DFT results

- tetragonal Cu4GeLaP2 (P4/nmm): r2SCAN+rVV10 V/N 15.6 Å^3/atom
- Sr6In2N (P-1): r2SCAN V/N 34.7 Å^3/atom